First-principles data

crystal, system, functional, remark, energy change on moving the solute from a substitutional site in bulk RuAl to the segregation site [eV]
chlorine substituting for aluminum at the Σ7 (321)[-111] symmetric tilt grain boundary in CsCl-type RuAl, "solute replacing Al at 2.2 Å from the GB plane, coverage of 1 atom per 1.00 nm²", r2SCAN, not checked against measurements, -0.83